Formula  Space group  System  Theory  Remark  Relative energy vs. the Cm ordering with 75% heteroatomic pairs [meV per atom]
TaNbCN  Cm  ordered Cm structure with 62% unlike-atom pairs  PW91  doubtful: it includes the strain energy of another functional's geometry  -0.682
ordered Ge₀.₅Si₀.₅O₂  Cm  ordered Cm structure with 25% unlike-atom pairs  DFT-HSE06  doubtful: it includes the strain energy of another functional's geometry  0.557